DFT results

intermetallic WCu₄ (space group I4/m) by HISS → computed band gap 0.0 eV
ZrNbSn (space group I4/mmm), +3% biaxial strain in the (110) plane by DFT-PBEsol → computed band gap 0.0 eV
Hf3ScTi4As4 (space group I4mm), on the lattice of Hf3ScTi4P4 by DFT-r2SCAN (remark: without LO-TO splitting) → highest zone-center phonon 403 cm-1
lithium tantalum niobium oxide (Li₄Ta₃NbO₁₂) (space group Im3̄m) by SevenNet-0 (machine-learned potential) → lowest optical phonon at the zone centre (negative if imaginary) -256.3 cm⁻¹
intermetallic Fe₃Al₂Pb (space group P3̄m1) by r2SCAN+SOC → magnetic moment 0.9 μB/atom
Zn3BiI3 (space group Pm) by r2SCAN+D3(BJ)-ATM → formation energy -0.5 eV/atom
CaIn2SnO6 (space group R3), +0.75% biaxial strain in the (10-10) plane by DFT-PBEsol → volume 13 Å³/atom
sodium potassium zirconium selenide (NaK₃ZrSe₄) (space group P4̄3m) by DFT-PBEsol → lowest optical phonon at the zone centre (negative if imaginary) -66.53 cm⁻¹, mean electronic relative permittivity 2.789, long-wavelength refractive index (mean over directions) 1.670, birefringence (extraordinary less ordinary index) 0.000
intermetallic Ag₅Sn (space group R32) by PET-MAD-S 1.6 (machine-learned potential) → lowest optical phonon at the zone centre (negative if imaginary) 62.88 cm⁻¹
lanthanum cerium nickel oxide (LaCeNi₂O₆) (space group R32) by PET-OMat-S (machine-learned potential) → highest zone-centre vibration of the computed cell 541.7 cm⁻¹
NaSnAs (space group P3m1) by DFT-PBEsol → bulk modulus 29 GPa
niobium vanadium iron antimonide (Nb₃VFe₄Sb₄) (space group P4̄3m) by PET-OMat-S (machine-learned potential) → bulk modulus 161 GPa